When mode I cleavage on (110) in AlP (F-43m) (cleaved between atomic layers 1.94 Å apart, each surface terminated by both Al and P) is calculated with r²SCAN (remark: on a k-mesh that may miss the band edges), the calculated band gap (at a rigid opening of 0.15 Å) is 1.91 eV, the calculated band gap (at a rigid opening of 0.3 Å) is 1.88 eV, the calculated band gap (at a rigid opening of 0.45 Å) is 1.86 eV, the calculated band gap (at a rigid opening of 0.6 Å) is 1.83 eV, the calculated band gap (at a rigid opening of 0.64 Å) is 1.82 eV and the calculated band gap (at a rigid opening of 0.8 Å) is 1.78 eV. We ran PBEsol ΔSCF on r2SCAN+rVV10 geometries on a surface Ti atom (bonded to 5 N, and to F of the adsorbate; level with the adsorbate-free surface's top heavy atom; one of 4 alike) beside intact adsorbed TiF4 on bare TiN (100) substrate (adsorbed at an areal density of 0.86/nm²) (remark: its lab check passed, but had no case like this) and found that its core-level Ti 2p3/2 binding-energy shift (relative to the substrate's own line) is 0.16 eV. We ran LAK on r2SCAN geometries on an O atom (bonded to 3 In and 1 Zn; to 2 In and 1 Zn without the defect; 2.77 Å from the defect) at an O vacancy holding one H (charge +1; as H on metal; the missing O was bonded to 2 In and 2 Zn; nearest metals In at 1.9 Å, Zn at 2.0 Å, Zn at 2.4 Å, In at 2.6 Å and Ga at 3.5 Å) in amorphous 5:1:3 indium-gallium-zinc oxide (remark: such values missed their lab check; a learned potential made the glass) and found that its quadrupole coupling C_Q of ¹⁷O is 1.87 MHz. When Al on Y's site next to Zr on Y's site in cubic Y2O3 (Ia-3) (charge +1, C1 symmetry, further mode above the host's phonon bands: the only one, largest on an O with 1 Zr and 2 Y as neighbours) is calculated with r²SCAN (remark: the structure may be metastable in r2SCAN), the harmonic wavenumber is 687 cm-1. We ran RPBE on diffusion of the interstitial H in bulk tetragonal WSi2 (remark: the same calculation in r2SCAN missed its lab check) and found that its migration barrier is 0.31 eV. We ran PBEsol ΔSCF on r2SCAN+rVV10 geometries on an N atom (bonded to 2 C and Si, and to Ir of the surface) of intact adsorbed SiH3(NMe2) on 0.25 ML O(fcc)/Ir(111)-(2×2) (adsorbed at an areal density of 0.98/nm²) (remark: its lab check passed, but had no case like this; at best metastable, as a reacted form is lower) and found that its core-level N 1s binding energy (from the Fermi level, calibrated to one measured line) is 399.26 eV. When anatase TiO2 with 1 Al for Ti and 1 V for Ti in 16 formula units (lowest arrangement found, stress-free, space group Pm, the ideal anatase cell's axes a ≤ b) is calculated with GGA-PBEsol (remark: the same calculation in r2SCAN+rVV10 missed its lab check; the cell is polar, so this may be a frozen ferroelectric's response), the soft-mode frequency along a is 62 cm-1, the soft-mode frequency along b is 197 cm-1, the soft-mode frequency along c is 313 cm-1, the soft-mode share of the ionic permittivity along a is 0.18, the soft-mode share of the ionic permittivity along b is 0.26 and the soft-mode share of the ionic permittivity along c is 0.18. We ran harmonic transition-state theory on optB88-vdW//rev-vdW-DF2 on the SiH3SiH2–H bond-breaking step Si2H6* → SiH3SiH2* + H* on Si-terminated NiSi2(111) with 5.2 CH2CHCH2 nm⁻² preadsorbed (lateral cell area: 1.15 nm²) (remark: the same calculation in rev-vdW-DF2 missed its lab check on clean surfaces' barriers; the surface itself rearranges; the layer rearranges into a higher form than its reference, and a lower one may exist; the layer has a lower arrangement that the search missed; counts from the reactant's rearranged layer; the search may have missed a lower arrangement of the layer) and found that its log10 of the backward rate constant in s⁻¹ (300 °C, per site at unit coverages) is -0.5. When the niobium-oxygen pair (Nb_Zr–O_i) in monoclinic ZrO2 (charge -2, spin 1/2, about C1 symmetry, nucleus: Zr with 7 O at 2.05 to 2.38 Å, 3.42 Å from the atom with the most spin) is calculated with r2SCAN on HSE06 geometries (remark: hardly checked against measurements for such a metal; the isotropic part is numerically unsure by about 3 MHz; the isotropic part lacks core polarization; in a test radical the isotropic part was over 25% off the all-electron value), the isotropic ⁹¹Zr hyperfine coupling a is -4.41 MHz. When dissolved Zn in Os (P63/mmc) is calculated with optB86b-vdW on r2SCAN geometries (remark: the same calculation in r2SCAN missed its lab check on differences between solutes), the equilibrium activation energy of diffusion by vacancies, from its most stable site is 5.80 eV. We ran HSE06 ΔSCF on an O atom (bonded to 2 Ga at 1.89 to 1.99 Å, 1 Al at 1.93 Å and 1 Zn at 2.16 Å; 3.0 Å from the defect's centre; 0.9 Å into the amorphous InGaZn4O7 from the interface) at an O vacancy with added F (charge +1; 0.3 Å into the amorphous Al2O3 from the interface) in a stack of amorphous InGaZn4O7 capped with amorphous Al2O3 (remark: atoms' shifts narrowly missed their lab check; one small model of the interface) and found that its core-level O 1s binding-energy shift (relative to the same atom without the defect) is 0.77 eV. When Rh-substituted IrSi(011) (Si-terminated, one Si → Rh, site depth 2.7 Å) (crystal axes b, a, c in order of increasing length) is calculated with RPBE on rescaled rev-vdW-DF2 geometries (remark: the same calculation in rev-vdW-DF2 missed its lab check on pure metals; a whole plane shifted sideways, so it may depend on the slab's size; reference state: a whole plane shifted sideways, so it may depend on the slab's size), the segregation energy (from the like site 4.5 Å deep, negative if this site is favored) is 0.30 eV. When the reaction Si2Cl6* → 2 SiCl3* on Si-terminated TaSi2(10-12) precovered with 7.9 Cl per nm² (1.53 nm² cell) is calculated with rev-vdW-DF2 (remark: the barrier may be too high, as the path starts above the reactants' lowest state; the surface itself rearranges; counts from the reactant's rearranged layer; the top may be too high, as its layer is in a higher form than the reactant's; may include a further rebuilding of the surface; DFT didn't follow the whole path), the Si-Si distance in the transition state (breaking bond) is 2.49 Å, the magnitude of the transition state's imaginary frequency (rigid slab) is 1 cm-1, the net Bader charge on the adsorbate in the transition state is -0.48 e and the zero-point correction to the forward barrier is -0.03 eV. When the polar Pca2₁ phase of ZrO2 with 6.25 cat.% Y and H on 3.12% of anion sites (stress-free, one Zr30Y2O62H2 SQS, most favourable unconstrained ferroelectric reversal path identified in a cell of 32 f.u.) is calculated with r2SCAN+rVV10 (remark: not checked against measurements; its saddle is one of uniform reversal), the switching barrier is 37.9 meV per formula unit. We ran HSE06+D3(BJ)//r2SCAN+rVV10 on a single Bi adatom on bare α-Al2O3(0001) (remark: the same calculation in r2SCAN+rVV10 missed its lab check on metal adatoms) and found that its adsorption energy from the free atom (negative if bound) is -1.045 eV. We ran rev-vdW-DF2//r2SCAN+rVV10 on the etch step (*O)3Si(SH) + HF(g) → (*O)2SiF(SH) + *OH (HF breaking the Si-O back bond) on α-cristobalite SiO2(101) surface with 4.9 single silanols/nm² (1.63 nm² slab model) (remark: r2SCAN+rVV10 missed its lab check on barriers) and found that its reverse barrier is 0.16 eV. We ran r2SCAN+rVV10 on the reaction As(CH3)3(g) → As(CH3)2* + CH3* (dissociative adsorption) at the two atoms of one dimer (bare As and bare As) on GaAs (001) (clean, c(4x4) beta reconstruction) (middle dimer in its block, cell area 1.28 nm²) (remark: this method missed its lab check on barriers; the saddle covers only part of the step; the saddle may be that of another motion) and found that its activation barrier (from the adsorbed state) is 2.63 eV and its transition-state energy (relative to the separated reactants) is 2.07 eV. When a layer of atomic F on the ferromagnetic Ni(111) surface (10.5 × 10¹⁴ F atoms/cm²) is calculated with r2SCAN+rVV10 on rescaled rev-vdW-DF2 geometries (remark: the same calculation in rev-vdW-DF2 missed its lab check on pure metals), the mean adsorption energy per F atom (F taken from gaseous HF minus ½ H2, negative if exothermic) is -0.50 eV. When C on O's site next to Ge on Ga's site in beta-Ga2O3 (C2/m) (charge 0, at a 3-fold site of O and a 4-fold site of Ga, C1 symmetry, local vibrational mode: the highest of 2, mainly a stretch of Ge-C) is calculated with HSE06 at r2SCAN's lattice (remark: its lab check passed, but had no case like this), the harmonic wavenumber is 912 cm-1. When a surface Co atom (bonded to 9 Co, and to Br of the adsorbate; 0.1 Å above the adsorbate-free surface's top heavy atom; one of 6 alike) beside reacted Br2 (split into 2 × Br (on Co)) on pristine cobalt (0001) substrate (adsorbed at an areal density of 1.19/nm²) is calculated with PBEsol ΔSCF on r2SCAN+rVV10 geometries (remark: its calibration, in a metal, may not carry over; other products may be lower; about the mean of a spin-split line), the core-level Co 2p3/2 binding energy (from the Fermi level, calibrated to one measured line) is 778.14 eV. When the aqueous reaction H6F2O4Si4 (SMILES F[Si]1(F)O[SiH2]O[SiH2]O[SiH2]O1) + H3PO4 → SiF2(OP(O)(OH)2)(OSiH2OSiH2OSiH2OH) (un-ionized molecules at 1 M in pure water, without explicit solvation) is calculated with r2SCAN-D4/SMD//B3LYP-D4 (remark: checked against only a few measurements), the Gibbs energy of reaction at 25 °C is 32.5 kJ/mol. When SiF3(ads) → SiF2(ads) + F(ads) on the Rh(100) surface is calculated with rev-vdW-DF2 (remark: not checked against measurements), the reaction energy (each species adsorbed separately) is 0.69 eV. We ran rev-vdW-DF2 on SiI2N(C(CH3)(NCH(CH3)2))(CH(CH3)2) adsorbed on the (110) surface of CoSi2 terminated by both Co and Si and found that its N-Si bond length within the adsorbate is 1.86 Å and its longest Si-I bond length within the adsorbate is 2.76 Å. When the band of the twist of NH2 bonded to Hf and Si (mixed with the wag of NH2 bonded to Hf and Si; the higher in wavenumber of 2 such; one mode per cell) at the reacting site before the step N-H* + N-Hf(NH2)3* → (N)2Hf(NH2)2* + NH3 (earlier: HfCl4 binds at N-H and loses Cl as HCl, then NH3 replaces the grafted group's Cl with NH2, releasing HCl (three times)) on NH2/NH-terminated β-Si3N4(0001) (6.0 NH2 nm⁻², 6.0 NH nm⁻²) (A_cell = 1.5 nm²) is calculated with r2SCAN+rVV10 (remark: not checked against measurements), the infrared intensity (per cell, field normal to the surface) is 15 km/mol. We ran RPBE//rev-vdW-DF2 on SiH2Cl2/PtSi(011) (b < a < c setting, Si-terminated) with 17.7 Pt/nm² preadsorbed (lateral cell area: 1.58 nm²) (remark: the same calculation in rev-vdW-DF2 missed its lab check on clean surfaces; an adsorbed state may be short-lived; it may split as it lands) and found that its adsorption energy (negative if bound) is 0.29 eV. When O on P's site next to Te on P's site in zinc-blende GaP (F-43m) (charge +1, spin 1/2, about C1 symmetry, nucleus: P with 4 Ga at 2.34 to 2.36 Å, 2.36 Å from the atom with the most spin) is calculated with r2SCAN on HSE06 geometries (remark: this charge is never the stable one), the net spin on the atom (in its Voronoi cell) is 0.052 electrons. When the mean spectrum of 8 random O atoms in amorphous In-Ga oxide (In:Ga = 3:1) (defect-free, quenched sample 7, 1 eV broadening, energy scale calibrated to ZnO's measured peak) is calculated with r2SCAN with a full core hole (remark: such values missed their lab check; a learned potential made the glass), the onset of the O K-edge absorption (where the cross-section reaches 0.25 Mb) is 531.93 eV, the centroid of the O K-edge absorption (over 528 to 548 eV) is 538.41 eV, the peak energy of the O K-edge absorption (1st of 2 peaks) is 534.0 eV and the peak energy of the O K-edge absorption (2nd of 2 peaks) is 538.8 eV. We ran r²SCAN on a near-interface Si dangling bond with two Si neighbours and one O neighbour in Al:HfO2/SiO2/Si(001) (0.4 Å into the Si from interface 4, the lower (001) face of Si against SiO2, total charge 0, reaction: Si• + H2 → Si-H + H) (remark: one path at one site in one model; the released atom ends up bonded, not free; an end point may not be fully relaxed; more than one step, with one saddle converged; the path dips below its start; the reactants have a lower arrangement; the same calculation in HSE06 missed its lab check) and found that its forward barrier is 0.76 eV. When a 3-atom Sn cluster on bare WC(0001), ending in W (unreacted with the surface) is calculated with r2SCAN+rVV10 (remark: this method missed its lab check), the energy of the heaped or upright form less the flat-lying form is 2.39 eV. We ran LAK on r2SCAN geometries on GaAs (F-43m) with Hg on 3.12% of the Ga sites (6.9×10²⁰ cm⁻³) (periodic array of neutral dopants, at the undoped r2SCAN lattice, no spin-orbit coupling) (remark: not checked against measurements) and found that its Fermi level below the valence band edge (undoped host with as many holes in jellium) is 0.221 eV. When substitutional chromium (Cr_C) in C (Fd-3m) (charge -1, spin 1/2, about D2d symmetry, nucleus: C with 4 C at 1.50 to 1.56 Å, 2.56 Å from the atom with the most spin, mean of 4 alike) is calculated with HSE06, the isotropic ¹³C hyperfine coupling a is 29.9 MHz, the axial ¹³C hyperfine coupling b (A∥ = a + 2b) is 2.06 MHz, the net spin on the atom (in its Voronoi cell) is 0.014 electrons, the net s spin on the atom (in its PAW sphere) is 0.004 electrons and the net p spin on the atom (in its PAW sphere) is 0.008 electrons. When the etch step (*O)GeCl4 → the surface without it + GeCl4(g) (GeCl4 leaving; once the site has reacted with 4 HCl) on bare (110) surface of rutile GeO2 (1.07 nm² slab model) is calculated with r2SCAN+rVV10 (remark: sensitive to the slab's thickness), the highest occupied level of the slab (before the step, relative to vacuum) is -7.80 eV, the lowest unoccupied level of the slab (before the step, relative to vacuum) is -6.16 eV, the highest occupied level of the slab (after the step, with any gaseous product gone, relative to vacuum) is -7.24 eV and the lowest unoccupied level of the slab (after the step, with any gaseous product gone, relative to vacuum) is -4.94 eV.